Computed values

Ga5AlN6 (space group P31m), +3% biaxial strain in the (0001) plane by PET-OMat-S (machine-learned potential) -> E_strain 25.19 meV per atom, mean in-plane stress σ_∥ (positive = tensile) 10.86 GPa
MgCuAl4O8 (space group F-43m), +1% uniaxial strain along [001] by MACE-MPA-0 (machine-learned potential) -> E_strain 0.452 meV per atom, uniaxial stress σ (positive in tension) 1.503 GPa
W2S3Te (space group P3m1), -3.6% uniaxial strain along [1-100] by SevenNet-l3i5+D3(BJ) (machine-learned potential) -> E_strain 9.241 meV per atom, uniaxial stress σ (positive in tension) -4.300 GPa
Cd₅SeTe₄ (space group R3m, No. 160), -2.4% biaxial strain in the (0001) plane by PET-OMat-S (machine-learned potential) -> E_strain 8.810 meV per atom, mean in-plane stress σ_∥ (positive = tensile) -1.688 GPa
SrPSe3 (space group P21/c), +0.75% biaxial strain in the (001) plane by PET-MAD-S 1.6 (machine-learned potential) -> E_strain 0.417 meV per atom, mean in-plane stress σ_∥ (positive = tensile) 0.309 GPa
Mn₂SeSO₈ (space group Amm2, No. 38), +2% biaxial strain in the (001) plane, other dimensions held by CHGNet 0.3.0 (machine-learned potential) -> E_strain 3.400 meV per atom, mean in-plane stress σ_∥ (positive = tensile) 1.988 GPa
CsW2O6 (space group Fd-3m), -1% biaxial strain in the (001) plane by SevenNet-0 (machine-learned potential) -> E_strain 1.937 meV per atom, mean in-plane stress σ_∥ (positive = tensile) -1.947 GPa
GaInN₂ (space group P3m1, No. 156), -0.75% biaxial strain in the (0001) plane by r²SCAN -> E_strain 1.613 meV per atom, mean in-plane stress σ_∥ (positive = tensile) -2.386 GPa
Nb₄Ta₂AsP₅ (space group Cm, No. 8), +2% uniaxial strain along [010] by r²SCAN -> E_strain 4.533 meV per atom, uniaxial stress σ (positive in tension) 4.832 GPa
MoWS₄ (space group P6̄m2, No. 187), +3% biaxial strain in the (0001) plane by PET-OMAD-S+D3(BJ) (machine-learned potential) -> E_strain 27.09 meV per atom, mean in-plane stress σ_∥ (positive = tensile) 8.397 GPa
Pb₃S₂Se (space group Immm, No. 71), -0.75% uniaxial strain along [100] by optB88-vdW -> E_strain 0.296 meV per atom, uniaxial stress σ (positive in tension) -0.448 GPa
In₂Zn₂CdO₆ (space group R3m, No. 160), -1.6% biaxial strain in the (11-20) plane by SevenNet-l3i5 (machine-learned potential) -> E_strain 3.466 meV per atom, mean in-plane stress σ_∥ (positive = tensile) -2.446 GPa
In2O3 (space group C2/m), +2% biaxial strain in the (100) plane by r²SCAN -> E_strain 7.945 meV per atom, mean in-plane stress σ_∥ (positive = tensile) 4.841 GPa
NbZrHf₂O₈ (space group Pmm2, No. 25), +2.4% biaxial strain in the (010) plane by LDA -> E_strain 12.04 meV per atom, mean in-plane stress σ_∥ (positive = tensile) 7.488 GPa
Sc₂YLaO₆ (space group P6̄m2, No. 187), +3% uniaxial strain along [1-100], other dimensions held by PET-OMAD-S (machine-learned potential) -> E_strain 8.514 meV per atom, uniaxial stress σ (positive in tension) 6.104 GPa
silicon dioxide (SiO₂) (space group P2₁2₁2₁, No. 19), +0.75% biaxial strain in the (100) plane by PBE -> E_strain 0.250 meV per atom, mean in-plane stress σ_∥ (positive = tensile) 0.449 GPa